Computed values

Compound; Case; Theory; Remark; h_P above the clean-surface top atomic plane [Å]; Shortest P–Cu distance [Å]; q_Bader(P) [e]
the transition state for diffusion of P into the Cu(100) surface; 1.7 P atoms/nm², between its most stable site on the surface and that 2.15 to 4.3 Å deep; rev-vdW-DF2; the saddle leads to a state with a displaced host atom; -3.43; 2.10; -0.25